First-principles data

With WC, we obtain for La incorporated on the Zr sublattice (LaZr) (4-fold site) in Zr3GeO8 in I-42m, #121 (site fraction 1/6) a M_tot per cell of 0.988 μB and a highest spin magnetic moment among all atomic sites of 0.097 μB.
With DFT (r2SCAN), we obtain for the V3SrO8 (100) surface in C2/m, #12 (8.6-Å-thick slab) a ⟨d_NN⟩ of 1.737 Å, a distance between the top and bottom atomic planes of the slab of 8.135 Å and a closest atom–atom distance of 1.575 Å.
Calculations on In2Zn2Sc2YLa in P-4m2, #115 with hybrid DFT (HSE06) yield a theoretical band gap of 0.00 eV.
With MACE-MPA-0 (machine-learned potential), we obtain for GaAl5Cu2La2 in Amm2, #38 a bulk modulus B of 78 GPa.
With r²SCAN+D3(BJ), we obtain for a sheet of SrTl2O2 in R-3m (2 layers) a conduction band minimum below the vacuum level of 2.86 eV.
With DFT (r2SCAN), we obtain for a neutral vacant La site (VLa) in Sn4Pt3La2Mg in P-4m2, #115 (30 atoms/cell) a density of states within about 0.4 eV of the Fermi energy of 0.449 states/eV per atom.
With DFT-PBEsol, we obtain for the Ag3Mg (0001) surface in P63/mmc, #194 (4.7-Å-thick slab) (remark: doubtful) a work function Φ of 4.15 eV.
Calculations on the (100) surface of BaIrRhSi2 in I-4m2 (4.1 Å film) with DFT (r2SCAN) yield a surface energy σ of 1.45 J m⁻².
With DFT-PBEsol, we obtain for Sn3Ag2NiPd6 in C2/m, #12 a mean interatomic distance between nickel and its 12 nearest neighbouring atoms of 2.784 Å and a mean interatomic distance between silver and its 12 nearest neighbouring atoms of 2.835 Å.
With evGW0@r²SCAN, we obtain for the (001) surface of Ca2MgO3 in Immm (4.9 Å film) (remark: doubtful) a theoretical band gap of 3.70 eV.
Calculations on ScNi2Ga in Fm-3m with DFT (r2SCAN) yield a density of states within about 0.2 eV of the Fermi energy of 0.585 states/eV per atom and a ⟨v_F⟩ of 4.847 10⁵ m/s.
With hybrid DFT (HSE06), we obtain for a neutral interstitial C atom (C(i)) in Al3Co2Si in Fd-3m, #227 (24 atoms/cell) a density of states within about 0.4 eV of the Fermi energy of 0.325 states/eV per atom.
Calculations on the (100) surface of Sr2GaNbO6 in I4/m (11.1 Å film) with DFT (r2SCAN) yield a ⟨d_NN⟩ of 2.034 Å, a distance between the top and bottom atomic planes of the slab of 10.49 Å and a closest atom–atom distance of 1.819 Å.
With vdW-DF3-opt1, we obtain for P incorporated on the F sublattice (PF) in Pb3Sr5F in Fmmm, #69 (site fraction 1/4) (remark: doubtful: it includes the strain energy of another functional's geometry) a substitution energy E_sub of 5.23 eV.
With MACE-MPA-0 (machine-learned potential), we obtain for Y substituting for Gd in Mg3Gd in Fm-3m (1 in 8) (remark: not the ground state) a substitution energy E_sub of -0.03 eV.
With rVV10, we obtain for Hf substituting for Lu in KLuW2O8 in C2/c (1 in 4) a theoretical width of the largest electronic gap close to E_F of 3.075 eV and a theoretical electronic gap between occupied and empty levels of 0.000 eV.
With WC, we obtain for a neutral interstitial F atom (F(i)) in Al5NAs4 in Cm, #8 (30-atom supercell, referenced to the pure elements) (remark: doubtful: it includes the strain energy of another functional's geometry) a ΔE_f of -3.74 eV.
Calculations on InCoTi2 in P-1, #2 with DFT-PBEsol yield a density of states within about 0.4 eV of the Fermi energy of 0.887 states/eV per atom.
With DFT (r2SCAN), we obtain for Mn incorporated on the Cu sublattice (MnCu) in Cu2LaMg6 in P4/mmm, #123 (dopant: Mn, 12.5%) (remark: doubtful: the k-mesh, or the interpolation on it, may be too coarse) a density of states within about 0.4 eV of the Fermi energy of 0.514 states/eV per atom and a spin polarisation near the Fermi level of -1.87 %.
With DFT-PBEsol, we obtain for the Rh2Cr (010) surface in Cmcm, #63 (13.7-Å-thick slab) a work function Φ of 5.11 eV.
With DFT-PBEsol, we obtain for Pd2Mo in R-3m, #166 a theoretical band gap of 0.00 eV.
With DFT-PBEsol, we obtain for B incorporated on the N sublattice (BN) in CrBa3N3 in P63/m, #176 (site fraction 1/12) a substitution energy E_sub of 3.85 eV.
With MACE-MPA-0 (machine-learned potential), we obtain for a neutral interstitial Cu atom (Cu(i)) in RuCaO4 in I41, #80 (24-atom supercell, referenced to the pure elements) a ΔE_f of 0.35 eV.
Calculations on HfSc2N3 in P-3m1, #164 with DFT (r2SCAN) yield a density of states within about 0.4 eV of the Fermi energy of 0.174 states/eV per atom.
Calculations on Al incorporated on the Sn sublattice (AlSn) (site 2 of 3) in ordered Sn0.5Ge0.5 in P-1, #2 (site fraction 1/12) with DFT (r2SCAN) yield a substitution energy E_sub of 0.18 eV.
With DFT-PBEsol, we obtain for Al2SiS in I-42d, #122 a m_h* (harmonic average over directions) of 0.584 m_0, a Hill shear modulus of 33.15 GPa, a Young's modulus (Voigt–Reuss–Hill average) of 85.73 GPa, an elastic stiffness c11 of 95.68 GPa and an elastic stiffness c12 of 58.28 GPa.
With DFT (r2SCAN), we obtain for the In5Y4Sr (110) surface in P4/mmm, #123 (5.3-Å-thick slab) a surface energy σ of 0.85 J m⁻².
With hybrid DFT (HSE06), we obtain for the Ti2BN (001) surface in Cmcm, #63 (6.0-Å-thick slab) (remark: doubtful: it includes the strain energy of another functional's geometry) a surface energy σ of 3.04 J m⁻².
Calculations on the SnSc2O2 (100) surface in I4/mmm, #139 (5.3-Å-thick slab) with MACE-MPA-0 (machine-learned potential) yield a surface energy σ of 0.81 J m⁻².
With r²SCAN+SOC, we obtain for the In2Se (0001) surface in P63/mmc, #194 (16.9-Å-thick slab) a density of states within about 0.2 eV of the Fermi energy of 0.290 states/eV per atom.
With DFT (LDA), we obtain for Y2SrF8 in C2/m, #12 a m_h* (harmonic average over directions) of 3.800 m_0.
Calculations on a neutral Co-on-Rh antisite in RuRhCo in I4mm (27-atom cell, from the pure elements) with DFT (r2SCAN) yield a ΔE_f of 0.41 eV.